{"formula": "ZnTe doped to 10^17.4 cm⁻³ with phosphorus, grown at 1000 °C in 10^0 bar of hydrogen with the anion chemical potential a fraction 0.5 of the way from the anion-poor to the anion-rich limit, and subsequently annealed at 400 °C", "xc": "VASP (PBEsol with hybrid band edges)", "remark": "in holes, at the solubility limit", "doping limit in cm⁻³ (log10)": 19.15}
{"formula": "GaSe, doped with 10^16.55 cm⁻³ Zn, grown at 550 °C with anion share 1", "xc": "VASP (PBEsol with hybrid band edges)", "remark": "in holes, at the solubility limit", "doping limit in cm⁻³ (log10)": 15.44}
{"formula": "4H-SiC crystal grown in hydrogen (10^−1 bar, 2200 °C, anion share 0.9) with B incorporated at 10^18.8 cm⁻³", "xc": "Our DFT code (r²SCAN)", "remark": "hydrogen from H2 or its compound with the anion, whichever gives it the lower chemical potential; in holes, at the solubility limit", "doping limit in cm⁻³ (log10)": 19.15}
{"formula": "GaAs, doped with 10^18.45 cm⁻³ Be, grown at 830 °C with anion share 0.33", "xc": "HSE (33% exact exchange) defect energies in mass action", "remark": "in holes, at the solubility limit", "doping limit in cm⁻³ (log10)": 19.63}